First-principles data

RuRh$_{4}$Al$_{5}$ intermetallic in P4/mmm, No. 123 / DFT-r2SCAN / resistivity from phonons at 300 K (in the basal plane) 5.413 μΩ cm / resistivity from phonons at 300 K (along c) 5.182 μΩ cm / electron-phonon coupling constant λ 0.107 / electrons' mean free path at 300 K 46.25 nm
Ag2ZnSnS4 in I-42m, -0.5% biaxial strain in the (110) plane / DFT-HSE06 (remark: without LO-TO splitting) / highest zone-center phonon frequency 346 cm⁻¹
TiV$_{2}$CN$_{2}$ in Cm, No. 8 / SevenNet-l3i5 (machine-learned potential) / formation energy -1.01 eV per atom
ReNi$_{2}$ intermetallic in Cmcm, No. 63 / DFT-r2SCAN / formation energy -0.02 eV per atom
K2MgCdSb2 in P-4m2 / vdW-DF-C09 / volume 30.6 Å³ per atom
calcium zinc oxide (Ca$_{3}$ZnO$_{4}$) in Cmmm, No. 65, -1.6% uniaxial strain along [001] / DFT-r2SCAN / volume 12.7 Å³ per atom
lanthanum iron nickel oxide (La$_{2}$FeNiO$_{6}$) in R$\bar{3}$, No. 148 / PET-OMat-S (machine-learned potential) / volume 12.1 Å³ per atom
Hf$_{4}$Te$_{3}$Se in C2, No. 5 / LAK (remark: doubtful: it includes the strain energy of another functional's geometry) / formation energy -0.64 eV per atom
H$_{2}$HgF$_{4}$ in C2/m, No. 12 / EV93 (remark: doubtful) / hole mass (harmonic mean over directions) 3.808 m_e
Ti$_{2}$Ni$_{3}$Al intermetallic in P4/mmm, No. 123 / DFT-HSE06 / volume 12.9 Å³ per atom
beryllium cadmium oxide (BeCd$_{2}$O$_{3}$) in Imm2, No. 44 / MS1 / calculated smallest direct gap 0.805 eV
Sr2PbO4-type dicadmium stannate, +2.4% biaxial strain in the (100) plane / DFT-r2SCAN / lowest optical phonon at the zone centre (negative if imaginary) 70.33 cm⁻¹
LaOsSi3 in I4mm, -2% biaxial strain in the (001) plane / rev-vdW-DF2 / density of states within about 0.2 eV of the Fermi level 0.381 states/eV per atom / energy relative to the unstrained cell 9.788 meV/atom / mean in-plane stress, positive in tension -4.447 GPa
GaAl$_{2}$BP$_{4}$ in Pmm2, No. 25 / DFT-r2SCAN / longest distance from P to its first shell of neighbours 2.350 Å
lithium aluminum disulfide in I$\bar{4}$2d, No. 122 / DFT-PBEsol / static dielectric constant 6.9
TaWMoRh intermetallic in P4mm, No. 99 / DFT-r2SCAN / resistivity times mean free path, ρλ (in the basal plane) 8.433 10⁻¹⁶ Ω m² / resistivity times mean free path, ρλ (along c) 10.88 10⁻¹⁶ Ω m²